Computed values

Within rVV10, a Ga-for-Sn substitution (Ga_Sn) in cubic V6SnGe (space group Pm-3, no. 200) (sublattice concentration 1/4) (remark: doubtful: it includes the strain energy of another functional's geometry) is found to have an energy of substitution of -0.67 eV.

Within r2SCAN meta-GGA, rhombohedral MgPb4S2Se3(11-20) surface (space group R3m, no. 160) (8.3 Å thick film) (remark: doubtful: the cells may differ in a second way, such as a distortion that only some of them made, so their differences needn't come from the stated change) is found to have an E_vac − E_VBM of 4.99 eV.

Within SCAN+rVV10, the (010) surface of InGaTe3 (space group Cc) (12.8 Å film) is found to have an E_vac − E_VBM of 5.47 eV.

rocksalt thorium(IV) carbide(001) surface (13.2 Å thick film) was studied in DFT (PBEsol), where its DOS within ~0.2 eV of EF equals 0.483 states/eV per atom.

A (001)-cut slab of Ni3GeSi2 (film thickness ca. 8 Å, Miller indices {101} in the underlying tetragonal lattice, Pd substitution at the outermost Ni positions) was studied in HSE06 hybrid DFT, where its DOS within ~0.2 eV of EF equals 0.346 states/eV per atom.

Within PBEsol+DMFT, the (101) facet of tetragonal CuSO4 (cupric sulfate) (space group P-42c, no. 112) (3.9 Å thick film) is found to have a largest screened d-shell local moment in the paramagnetic phase of 0.963 μ_B and a largest instantaneous d-shell magnetic moment of 0.988 μ_B.

cubic ZnInSn(110) surface (space group F-43m, no. 216) (9.3 Å thick film) was studied in HSE06 hybrid DFT (remark: doubtful), where its DOS within ~0.2 eV of EF equals 0.407 states/eV per atom.

Within r2SCAN meta-GGA, monoclinic Cu4In2SnSb (space group Pm, no. 6) (remark: doubtful: the reference from which the result counts may be unsound) is found to have a mixing energy relative to Cu2InSn and Cu2InSb in the Pmc21 structure of 7.361 meV per atom.

A neutral O vacancy (Vac_O) (site 1 of 4) in triclinic CrVP2O8F2 (space group P-1, no. 2) (28-atom host supercell, chemical potentials taken from the elemental phases) was studied in HSE06 hybrid DFT (remark: doubtful: it includes the strain energy of another functional's geometry), where its E_f equals 0.57 eV.

Within vdW-DF2, orthorhombic Sc6Ru5Ag(001) surface (space group Immm, no. 71) (13.5 Å thick film) is found to have a vacuum work function of 4.35 eV.

tetragonal Ga2SbBi (space group I-42d, no. 122) was studied in r2SCAN meta-GGA, where its density equals 6.426 g/cm3, its average distance from each atom to its closest neighbor equals 2.684 Å, its a-axis length equals 6.242 Å, its cell parameter along the c axis equals 12.47 Å and its mean bond length at the Ga site for 4-fold coordination equals 2.703 Å.

Within HSE12, a (100)-cut slab of MgZn3O4 (roughly 11 Å in thickness, outermost Zn sites occupied by Sn) is found to have a theoretical min. direct gap of 3.141 eV.

Within r2SCAN meta-GGA, Mn substituting for Cu in La2CuO4 (space group Cmce) (1 in 4) (remark: doubtful: the cells may be in different spin or electronic states, so their differences needn't come from the stated change) is found to have a DOS within ~0.4 eV of EF of 0.078 states/eV per atom.

Ti2GaN MAX phase was studied in HISS, where its DOS within ~0.4 eV of EF equals 0.290 states/eV per atom.

A Li-for-Pd substitution (Li_Pd) in L12 PdCu3 (sublattice concentration 1/8) was studied in HSE06 hybrid DFT, where its DOS within ~0.4 eV of EF equals 0.218 states/eV per atom.

Within r2SCAN meta-GGA, cubic Pd3In (space group Pm-3m, no. 221) is found to have a DOS within ~0.4 eV of EF of 0.713 states/eV per atom.

Within PET-OMat-S (machine-learned potential), monoclinic CsK3Mg2Pb2 (space group Pm, no. 6) is found to have an isotropic shear modulus μ (Hill approximation) of 5.83 GPa, an E_VRH of 14.75 GPa and a Poisson's ratio (Voigt–Reuss–Hill average) of 0.265.

Within r2SCAN meta-GGA, tetragonal Cs2VOF5(100) surface (space group I4mm, no. 107) (9.3 Å thick film) is found to have an average distance from each atom to its closest neighbor of 2.081 Å, a film thickness (nucleus to nucleus) of 8.791 Å and a shortest interatomic distance d_min of 1.623 Å.

Within r2SCAN meta-GGA, rhombohedral BaCu2In (space group R-3m, no. 166) is found to have a ΔHf of -0.20 eV per atom.

BaTa2O6 (space group P4/mmm) was studied in MS-PBEl, where its theoretical widest band gap in the vicinity of the Fermi level equals 2.413 eV and its theoretical occupied-unoccupied gap equals 2.413 eV. As measured, BaTa2O6 (orthorhombic) has a band gap of 4.1 eV.

The (10-10) surface of MgZn5Se4Te2 (space group P31m) (18.5 Å film) was studied in TM, where its theoretical min. direct gap equals 1.860 eV.

Within r2SCAN+rVV10, the (10-10) surface of La3RuIn (space group P63/mmc) (13.0 Å film) is found to have a theoretical energy gap of 0.00 eV.

Fe4CoNi3B4 (space group Amm2) was studied in MACE-MPA-0 (machine-learned potential), where its bulk modulus equals 230 GPa.

orthorhombic Ni3Cu(100) surface (space group Imm2, no. 44) (4.9 Å thick film) was studied in HSE06 hybrid DFT (remark: doubtful), where its vacuum work function equals 4.11 eV.

A neutral Br vacancy in Cs2MoBr6 (space group Fm-3m) (36-atom cell, from the pure elements) was studied in r2SCAN meta-GGA, where its E_f equals 1.26 eV.

orthorhombic In2Ga3AsSb4(100) surface (space group Imm2, no. 44) (4.4 Å thick film) was studied in HSE06 hybrid DFT, where its theoretical min. direct gap equals 1.347 eV.

trigonal HfNi2As2 (space group P-3m1, no. 164) was studied in DFT (PBEsol), where its DOS within ~0.2 eV of EF equals 0.569 states/eV per atom, its elastic stiffness constant C11 equals 244.2 GPa, its elastic stiffness constant C12 equals 130.4 GPa, its elastic stiffness constant C13 equals 105.8 GPa, its elastic stiffness constant C33 equals 227.3 GPa and its elastic stiffness constant C44 equals -11.33 GPa.

half-Heusler ZrRuSb(110) surface (19.9 Å thick film) was studied in HISS, where its DOS within ~0.2 eV of EF equals 0.801 states/eV per atom.

Within GW (G₀W₀@PBEsol), tetragonal CsLiI2 (space group P4/nmm, no. 129) is found to have a theoretical min. direct gap of 5.510 eV.

trigonal Li2PbF6 (lithium hexafluoroplumbate(IV)) (space group P-31m, no. 162) was studied in r2SCAN meta-GGA (remark: doubtful: it includes the strain energy of another functional's geometry), where its ΔHf equals -2.66 eV per atom.

Within MACE-MPA-0 (machine-learned potential), orthorhombic Pt6Cu5Al (space group Cmmm, no. 65) is found to have a lowest optical-branch frequency at the BZ center (negative for an imaginary mode) of 73.40 cm^-1.

tetragonal Ti3MoCo2 (space group P4/mmm, no. 123) was studied in DFT (PBEsol) (remark: without LO-TO splitting), where its highest-frequency Γ mode without LO–TO splitting equals 328 cm^-1.